Simulation summary

Formula	Symmetry	Functional	Result
vanadium aluminium carbide MAX phase	-	r²SCAN	average self-force constant of V 282 N/m; average self-force constant of Al 128 N/m; average self-force constant of C 312 N/m
MgCoP₄O₁₂	C2/c	r²SCAN+U	average self-force constant of Mg 156 N/m; average self-force constant of Co 186 N/m; average self-force constant of P 1044 N/m; average self-force constant of O 401 N/m